Simulation summary

[PBEsol] Zn3InAlO6 [R3m], -1% uniaxial strain along [0001]: mean strain normal to the load axis = 0.325 %
[PBE] GdNa3Br6 [R3], under uniaxial strain of +0.75% in the [0001] direction: mean strain normal to the load axis = -0.207 %
[PBEsol] RbLaS2 [R-3m], -1.6% uniaxial strain along [0001]: mean strain normal to the load axis = 0.384 %
[PBE+D3(BJ)] Fe2SeTe [P4/nmm], +2% uniaxial strain along [110]: mean strain normal to the load axis = -0.544 %
[PBEsol] KLiTa2O6 [R3], +1% uniaxial strain along [0001]: mean strain normal to the load axis = -0.187 %
[PBE] MnMg4O5 [R-3m], under uniaxial strain of -1.6% in the [0001] direction: mean strain normal to the load axis = 0.316 %
[PBEsol] Mn3MgLi2O8 [R-3m], under uniaxial strain of -2.4% in the [0001] direction: mean strain normal to the load axis = 0.441 %
[PBEsol] alpha-LiIO3, under uniaxial strain of +3% in the [0001] direction: mean strain normal to the load axis = -0.252 %
[PBEsol] Co6Nb7 [R-3m], under uniaxial strain of +1% in the [0001] direction: mean strain normal to the load axis = -0.288 %
[PBE+D3(BJ)] Sr3Co2O5Cl2 [I4/mmm], -1.5% uniaxial strain along [110]: mean strain normal to the load axis = 0.501 %
[PBEsol] ZrO2 [P42/nmc], -3% uniaxial strain along [001]: mean strain normal to the load axis = 0.360 %
[PBEsol] BaBiO2Br [I4mm], +1% uniaxial strain along [110]: mean strain normal to the load axis = -0.235 %
[PBE] In4Ga3PAs6 [R3m], -0.5% uniaxial strain along [0001]: mean strain normal to the load axis = 0.114 %
[PBE+D3(BJ)] Ga4TeSeS2 [P3m1], under uniaxial strain of -1% in the [1-100] direction: mean strain normal to the load axis = 0.248 %
[PBEsol] ZnCs3Cl5 [I4/mcm], under uniaxial strain of +3% in the [110] direction: mean strain normal to the load axis = -0.669 %
[PBEsol] chalcopyrite BeSiN2 [I-42d], +0.8% uniaxial strain along [001]: mean strain normal to the load axis = -0.242 %
[LDA] zincite (ZnO), under uniaxial strain of +2% in the [1-100] direction: mean strain normal to the load axis = -0.753 %
[PBE] Zn2CdMg3O6 [P3m1], under uniaxial strain of +0.5% in the [11-20] direction: mean strain normal to the load axis = -0.174 %
[PBEsol] AgCuBr2 [R3m], under uniaxial strain of -2% in the [0001] direction: mean strain normal to the load axis = 0.917 %
[PBEsol] ZrHfPb2O6 [R3m], under uniaxial strain of +0.5% in the [11-20] direction: mean strain normal to the load axis = -0.158 %
[r²SCAN] Al4Ba [I4/mmm], under uniaxial strain of -0.75% in the [001] direction: mean strain normal to the load axis = 0.209 %
[PBE+D3(BJ)] MoPtS4 [P-3m1], -1% uniaxial strain along [0001]: mean strain normal to the load axis = 0.097 %
[PBE] Sn3Ag2 [P-3m1], under uniaxial strain of -2% in the [11-20] direction: mean strain normal to the load axis = 0.886 %
[PBE] MnCoPt3Pd3 [P-4m2], -1.2% uniaxial strain along [001]: mean strain normal to the load axis = 0.474 %
[PBEsol] Pd2Co2SiGe [P3m1], under uniaxial strain of -0.75% in the [0001] direction: mean strain normal to the load axis = 0.228 %
[r²SCAN] Ga2Y [P6/mmm], under uniaxial strain of +1.5% in the [0001] direction: mean strain normal to the load axis = -0.160 %
[PBE] SrPbSn2O6 [I-42m], -1% uniaxial strain along [001]: mean strain normal to the load axis = 0.323 %
[PBE] rhombohedral Al4C3 [R-3m], +1% uniaxial strain along [0001]: mean strain normal to the load axis = -0.118 %
[PBE] NaLi2F3 [I4/mmm], +1% uniaxial strain along [001]: mean strain normal to the load axis = -0.250 %
[PBE] ZrFe2PbO6 [R3], under uniaxial strain of +2% in the [0001] direction: mean strain normal to the load axis = -0.393 %
[PBEsol] Ba3Ag2 [R-3], -1% uniaxial strain along [11-20]: mean strain normal to the load axis = 0.267 %
[PBE] InCuO2 [R3m], under uniaxial strain of +0.75% in the [11-20] direction: mean strain normal to the load axis = -0.473 %